compound, symmetry, system, theory, remark, result
MoPd3 intermetallic, "R-3m, #166", strained +6.75% in shear between [1-100] and [11-20], SevenNet-l3i5 (machine-learned potential), -, energy relative to the unstrained cell 13.39 meV/atom; shear stress 4.164 GPa
CuGaZn intermetallic, "P4/nmm, #129", lattice fixed to that of CuGaAl, DFT-r2SCAN, -, "resistivity times mean free path, ρλ (along c) 9.277 10⁻¹⁶ Ω m²"
niobium gold aluminum carbide Nb4AuAlC2, "P-6m2, #187", -, DFT-PBEsol, without LO-TO splitting, top optical phonon 658 cm-1
ordered InSe2.5S0.5, "P1, #1", -, r2SCAN+D3(BJ), -, volume 28.0 Å³/atom